Crystal; System; Theory; Remark; Result
otherwise H-covered Si(001)-2×1; reaction SiH2Cl2(g) → SiHCl2* + H* (dissociative adsorption) at the two atoms of one dimer (bare Ge and bare Ge), 2.36 nm² cell; HSE06-D3(BJ)//r²SCAN+rVV10; not checked against measurements; "E_ads of the unreacted molecule (negative = bound) -0.54 eV; reaction energy from separated reactants to product -2.06 eV"
amorphous SiO2 surface with an OH density of 4.1 nm⁻²; "trichloro(cyclopentadienyl)hafnium adsorbed on a full inhibitor layer of (dimethylamino)trimethylsilane (bound by SiMe3(NMe2) + H* → SiC3H9* + C2H7N; 2.8 per nm²), surface cell area 1.45 nm²"; r²SCAN+rVV10; "not checked against measurements; one patch of a glass that a learned potential made; the slab has a lower form"; E_ads of the molecule (negative = bound) -0.57 eV